Calculated properties

Mo7 Ni5 O26 [P2] / r2SCANh / largest atomic moment: 1.69 μB / magnetisation: 0.00 T / lead of parallel spins over the best other order: -9 meV per magnetic atom
N2 O4 Sc5 [Cmcm] / r2SCAN / density: 4.25 g/cm³ / energy above competing phases: 97 meV/atom / cohesive energy: 6.81 eV/atom / states at Fermi level: 0.27 per eV per atom
CsNbTeO6 [P4122] / r2SCAN / volume: 15 Å³ per atom
BBO [R3c] / r2SCAN+rVV10 / density: 3.92 g/cm³ / cohesive energy: 6.67 eV/atom [measured: density 3.85 g/cm³ (β, calculated from X-ray cell, X-ray diffraction)]
Li3Tl3Cu2In2S10 [C2] / r2SCAN / net magnetic moment: 0.0 μB per atom
B8 Hf5 Sn2 [P-6m2] / r2SCAN / shear modulus: 127 GPa / Young's modulus: 302 GPa
Ba7 F48 Ir8 Mg1 [P-1] / r2SCAN / volume: 14 Å³ per atom
As2 O6 Sn1 [P-31m] / r2SCAN / volume: 12 Å³ per atom
LGSe(130) surface [Pmc21] / r2SCAN+rVV10 / surface energy: 0.5 J/m²
Eu2 O3 Pr1 [P-3m1] / r2SCAN / formation energy: -3.0 eV per atom
H3 I1 Na2 O6 [R3] / r2SCAN+rVV10 / volume: 10 Å³ per atom
B2SeS [R3m], gap: HSE06, wavelength: 589, thickness: 500 / r2SCAN / calculated Kane energy of the transition across the least direct gap: 1.63 eV
Cu2 Na1 S4 Sb1(101) surface [I-4] / r2SCAN+rVV10 / surface energy: 0.4 J/m²
CsBa2Ta2O6(BO3) [P-421m] / r2SCAN / bulk modulus: 85 GPa
F24 Ge6 Mo1 Nb1 Ti1 [C2/c] / r2SCAN+U+rVV10 / formation energy: -2.7 eV per atom
MgGaAlO4 [Imma], interstitial He / r2SCAN / binding energy of one added He atom: -1.67 eV / volume that one added He atom takes up: 3.2 Å³ / change of the cell's net moment with one He atom added: 0.00 μB